Crystal & System & Method & Nearest-neighbour N–Rh spacing (minimum) [angstrom] & N solute Bader net charge [e] & Expansion normal to the boundary relative to the clean boundary [angstrom] \\
\hline
N at the Σ5 (001) twist grain boundary in fcc Rh & interstitial, 1.38 solute atoms per nm² & r2SCAN meta-GGA & 1.94 & -0.87 & 0.08 \\